| Formula | System | Method | Bond length averaged over the stretching bonds [angstrom] |
|---|---|---|---|
| hydroxylated α-cristobalite SiO$_{2}$(101) (single silanols, 4.9 OH/nm²) | band of the antisymmetric N-C stretch of CH3 bonded to N (mixed with the rock of CH3 bonded to N; 3 modes per cell) at the reacting site before the step O-Mo(NMe2)3* → O-MoH(NMe2)2* + MeN=CH2 (earlier: Mo(NMe2)4 binds at O-H and loses NMe2 as HNMe2), 1.6 nm² cell | PBEsol | 1.456 |